Simulation summary

HSE06+D3 run on InGa3Se3S (No. 6), ultrathin sheet, 1 layer finished: calculated energy band gap = 2.74 eV
LDA run on TaPd2Cu (P4/mmm) (remark: doubtful: it includes the strain energy of another functional's geometry) finished: E_f = -0.26 eV atom⁻¹
r2SCAN run on AcFI2, ultrathin sheet finished: lattice parameter a = 4.452 angstrom, geometric thickness (center to center of the outermost atoms) = 4.540 angstrom
r²SCAN+SOC run on IrRh5Pt2Al8 (No. 69) finished: D(E) averaged from about 0.4 eV below to about 0.4 eV above EF = 0.285 states/eV per atom
HSE06 run on La2Cu3Si (No. 194), neutral vacancy on the copper sublattice (VCu), 36-atom cell finished: D(E) averaged from about 0.4 eV below to about 0.4 eV above EF = 0.339 states/eV per atom
PET-OMAD-S (machine-learned potential) run on BaMgAu2Zn2(10-10) slab (No. 164), 11.7 Å film finished: surface energy σ = 0.94 J/m²
MACE-MPA-0 (machine-learned potential) run on LaY3Sn4 (No. 8) finished: transverse wave speed cT in a polycrystalline solid = 2.260 km s⁻¹, ΘD (elastic) = 244.0 K
r2SCAN run on UO2F2 (No. 166), ultrathin sheet, 2 layers finished: hole effective mass mh* harmonically averaged over directions = 4.692 m_e
r2SCAN run on Mn6BGe2 (No. 189), neutral vacancy on the manganese sublattice (VMn) (14-fold site), 27-atom cell, from the pure elements finished: defect formation enthalpy ΔHf = 2.11 eV
HSE06 run on SrInGeH (No. 156) finished: calculated largest gap near EF = 0.938 eV, calculated ε(lowest unoccupied) − ε(highest occupied) = 0.938 eV
LDA run on Cs2Pb2STe2 (C2/m), neutral Pb vacancy, 28-atom cell, from the pure elements (remark: doubtful: it includes the strain energy of another functional's geometry) finished: defect formation enthalpy ΔHf = 1.28 eV
LDA run on HfTiNi2 (P21/m) (remark: doubtful: it includes the strain energy of another functional's geometry) finished: E_f = -0.47 eV atom⁻¹
rev-vdW-DF2 run on Mg2Au9Zn (P4/mmm), neutral B interstitial, 24-atom cell, from the pure elements (remark: doubtful: it includes the strain energy of another functional's geometry) finished: defect formation enthalpy ΔHf = 1.96 eV
HSE06 run on Na3AgAu2C6 (No. 12) finished: average bond length from Ag to its 2 closest atoms = 2.047 angstrom, average bond length from Au to its 2 closest atoms = 1.989 angstrom
PBEsol run on SrRuZnP (P4/nmm), (101) surface, 11.1 Å film finished: surface energy σ = 0.84 J/m²
HSE06 run on La3CdAlS7 (No. 173), neutral interstitial lithium (Li_i), 24-atom cell finished: calculated largest gap near EF = 3.141 eV, calculated ε(lowest unoccupied) − ε(highest occupied) = 0.000 eV